Computed values

formula  symmetry  system  theory  remark  result
bare Mo(110) surface  -  reaction PhPO3H2 → C6H6O3P* + H* (by C-H scission; PhPO3H2 = phenylphosphonic acid), simulation cell cross-section 1.12 nm²  optB88-vdW//r2SCAN+rVV10  not checked against measurements  reaction energy to the adsorbed products, relative to the separated reactants -3.65 eV
P occupying a single Si vacancy 3.1 Å below the δ-Ni2Si(100) surface with Ni termination  -  crystal axes b, a, c in order of increasing length  RPBE on rescaled rev-vdW-DF2 geometries  the same calculation in rev-vdW-DF2 missed its lab check on pure metals  energy of segregation from the corresponding site 3.5 Å deep to this site (negative if favorable) -0.06 eV
amorphous 4:2:3 indium-gallium-zinc oxide  -  O atom (neighbours Ga at 1.81 Å (which has 4 O), Zn at 1.92 Å (4 O), In at 2.23 Å (5 O); 3.45 Å from the defect) at an O vacancy (charge 0; the missing O was bonded to 2 In and 2 Zn; nearest metals In at 1.7 Å, In at 2.2 Å, Zn at 2.2 Å, Zn at 2.6 Å and In at 3.4 Å), 1 eV broadening, energies calibrated against the measured ZnO peak  LAK with a full core hole on r2SCAN geometries  not checked against measurements; a learned potential made the glass  oxygen K-edge photoabsorption cross section at peak 1 of 3 1.23 Mb; O K-edge absorption cross section at the 2nd of 3 peaks 0.40 Mb; O K-edge XANES peak cross-section (peak 3 of 3) 0.41 Mb
Si42C10O64 model of amorphous silicon oxycarbide containing 9 at.% carbon and no hydrogen  -  reaction Si-O + H2 → Si-H + H-O of one molecule with one Si-O bond, attack at Si bearing 3 O and 1 C, leaving O attached to 2 Si with a bond angle of 125°, at one 1.68 Å bond selected for a low-energy product  rev-vdW-DF2 on r2SCAN+rVV10 geometries  the same calculation in r2SCAN+rVV10 missed its lab check on reaction energies; the glass is a bond-switching model  overall reaction energy from the free gas molecule and guest-free glass to the product (negative if downhill) -0.16 eV
V_O defect in the interface region of a-ZrO2 on a-Al2O3  -  mixed Al/Zr coordination (1 Al, 2 Zr), 0.1 Å inside a-Al2O3 from interface 1  HSE06 hybrid DFT  one site in one model; a metastable level; the glass itself may hold the carrier; a nearby site is lower; a lower state of another sort isn't counted; this method missed its lab check  vertical trap level ET − EV(a-ZrO2) for charge 0 → -1 5.12 eV; lattice relaxation energy following the vertical 0 → -1 transition 0.73 eV; vertical trap level ET − EV(a-ZrO2) for charge -1 → 0 3.40 eV; lattice relaxation energy following the vertical -1 → 0 transition 0.98 eV; 1D configuration coordinate offset ΔQ, charge states 0/-1 3.1 amu^½ Å
cleavage of the Si–O bond by aqueous F⁻ in the Si(OH)F2-OSiH3 cluster model of SiO2  -  2 additional explicit water molecules, 1 M etchant, associative mechanism  LC-ωPBE-D3(BJ)/SMD//B3LYP-D4  this method missed its lab check  Gibbs free energy of activation ΔG‡ at 25 °C for the greatest climb from the reactants or any previously reached minimum 70.0 kJ mol⁻¹; decadic logarithm of the Eyring–Polanyi rate per bond in s⁻¹ at 25 °C with etchant at 1 mol dm⁻³ 0.5
third transition state in the aqueous cleavage of the Si-N bond of Si(OSiH3)2(NH2)-NHSiH3 (a cluster model of silicon oxynitride) by HF with H3O⁺  -  3 further explicit waters, etchant at 1 mol/L, its parts already together, associative path; at this point: Si-O forms  B3LYP-D4/C-PCM  -  Si–N_LG distance (LG: leaving group) 1.923 angstrom; imaginary-mode frequency νi (magnitude) 79 cm^-1; length of the forming Si–O bond 2.844 angstrom; angle between the forming bond and the leaving-group bond 93 deg
[In(NH3)3(H2O)3]3+ = [In(NH3)3(OH)(H2O)2]2+ + H+ (aqueous)  -  -  ωB97M-V/C-PCM//B3LYP-D4 with no outer waters and a literature proton hydration energy  the same calculation in ωB97M-V/SMD missed its lab check  acid dissociation constant (pKa) at 25 °C -3.1
Ga1 In1 O4 Zn1  No. 10  O–Sn complex (O_i–Sn_Ga), row-ordered Ga/Zn, charge state -1  r2SCAN meta-GGA  -  QTAIM charge of a single O atom 1.0 Å away from the defect centre -1.25 e; mean Bader charge on 2 O atoms at 2.1 Å from the defect centre -1.31 e; QTAIM charge of a single O atom 2.2 Å away from the defect centre -1.30 e; mean Bader charge on 2 Zn atoms at 2.4 Å from the defect centre 1.35 e; QTAIM charge of a single O atom 2.6 Å away from the defect centre -1.31 e; QTAIM charge of a single O atom 3.0 Å away from the defect centre -1.30 e
substrate-free ZrO2 film 12 cation layers thick, cut parallel to the (101) plane of the monoclinic P21/c crystal  -  clean slab  r2SCAN+rVV10  not checked against measurements  cation Bader charge averaged over cation layer 1 on both sides (layer 1 = outermost) 2.57 e; cation Bader charge averaged over cation layer 2 on both sides (layer 1 = outermost) 2.66 e; cation Bader charge averaged over cation layer 3 on both sides (layer 1 = outermost) 2.67 e; cation Bader charge averaged over cation layer 4 on both sides (layer 1 = outermost) 2.67 e; cation Bader charge averaged over cation layer 5 on both sides (layer 1 = outermost) 2.67 e; cation Bader charge averaged over cation layer 6 on both sides (layer 1 = outermost) 2.67 e
B2 TiOs  -  r2SCAN-relaxed structure  r2SCAN meta-GGA  -  G/A (ballistic) across (001) 0.339 ×10¹⁵ S/m²; G/A (ballistic) across (110) 0.342 ×10¹⁵ S/m²; G/A (ballistic) across (111) 0.344 ×10¹⁵ S/m²
AlHCl2 adsorbate on the aluminum-terminated (001) face of θ-CuAl2  -  -  rev-vdW-DF2  this method missed its lab check  E_ads (negative if bound) -1.72 eV; formation energy w.r.t. Al(s) + HCl(g) + H2(g) -3.39 eV
wurtzite Al0.67Sc0.33N with 8.33% B on the cation sublattice  -  (0001)-oriented film at -2% biaxial strain, single Al28Sc16B4N48 special quasirandom structure  r2SCAN meta-GGA  not checked against measurements  √(C33^D/ρ) 8.64 km/s
F atom loss from gaseous WSF4 to form WSF3  -  -  PBE0-D3(BJ)//ωB97X-D3(BJ)  not checked against measurements  bond dissociation energy D_0 5.30 eV
NH2OH-induced Sn-O bond rupture in the Sn(OH)3-OSn(OH)3 cluster model of SnO2 in aqueous media with the reagent's O as the donor atom  -  3 addl. explicit H2O, 1 M etchant, alt. path (not lowest found), ligand association at the metal first  ωB97M-V/SMD//B3LYP-D4  this method missed its lab check; the metal has fewer neighbors than in many solids, so may react far more easily than its film; the metal may hold too few waters; ωB97M-V's barriers on metals are below measured ones; forms with a further bridge, which can be much lower, were left out  Gibbs free energy of activation ΔG‡ at 25 °C for the greatest climb from the reactants or any previously reached minimum 66.6 kJ mol⁻¹
beta-Si3N4  -  Sb-on-Si substitution, total magnetic moment 1 μB for q = 0 and 0 μB for q = -1, metastable configuration at q = 0  HSE06 hybrid DFT  it has rearranged away from the named sites; one charge is never the lowest (negative U); such values missed their lab check  emission FWHM at 0 K for electron capture in charge state 0 0.67 eV; free-to-bound emission linewidth at 0 K (hole capture in charge state -1) 0.62 eV